Crystal; Space group; Case; Theory; Remark; Near-Fermi-level density of states (DOS, window half-width ≈ 0.4 eV) [states/eV per atom]
BiAsPI; P3m1, trigonal; in the BiSbPI lattice; PBE+D3(BJ); -; 0.425
BiSb2Se3; P3m1, trigonal; in the BiSb2Te3 lattice; revPBE+D3(BJ); doubtful; 0.143
HfTi2Nb3N6; C2/m; +2% uniaxial strain along [001]; r2SCAN meta-GGA; -; 0.414
WMoSe2Te2; Pm, monoclinic; -; PBE+D3(BJ); -; 0.308